DFT results

rearranged form of fluorinated β-Ga2O3(010), with terminal F and bridging F, recoil ejection of O from the surface, outward normal impulse on the oxygen atom, bound to the surface via 3 gallium neighbors and recessed 1.75 Å from the highest atom, 1.37 nm² simulation cell at 0 K
functional: r2SCAN molecular dynamics
remark: not checked against measurements; from the kinematics of one elastic head-on hit from behind, so not a sputtering threshold
minimum He projectile energy E_min for the threshold recoil: 14.7 eV
minimum Ne projectile energy E_min for the threshold recoil: 9.54 eV
minimum Ar projectile energy E_min for the threshold recoil: 11.5 eV
minimum Kr projectile energy E_min for the threshold recoil: 17.5 eV
minimum Xe projectile energy E_min for the threshold recoil: 24.3 eV
electron beam energy at the knock-on threshold: 64.6 keV

clean (100) surface of MgO, recoil ejection of Mg from the surface, 25° off-normal (outward) kick at a random open azimuth on the Mg atom 0.04 Å under the highest atom, 5-fold Mg-O bonded to the surface, 1.41 nm² surface cell at 0 K
functional: r2SCAN molecular dynamics
remark: not checked against measurements; from the kinematics of one elastic head-on hit from behind, so not a sputtering threshold
minimum He projectile energy E_min for the threshold recoil: 32.5 eV
minimum Ne projectile energy E_min for the threshold recoil: 15.9 eV
minimum Ar projectile energy E_min for the threshold recoil: 16.8 eV
minimum Kr projectile energy E_min for the threshold recoil: 22.6 eV
minimum Xe projectile energy E_min for the threshold recoil: 29.9 eV
electron beam energy at the knock-on threshold: 152 keV